| crystal | case | method | lower bound on the transition state's imaginary frequency [cm-1] |
|---|---|---|---|
| α-cristobalite SiO2(101) with 4.9 single silanols per nm² | reaction O-SiHCl2* + NH3 → O-SiCl2(NH2)* + H2 (co-reactant's ligand exchange; following O-H* + SiHCl3 → O-SiHCl2* + HCl; the grafted Si is bonded to one O of the surface), 1.63 nm² cell | r2SCAN+rVV10 | 733 |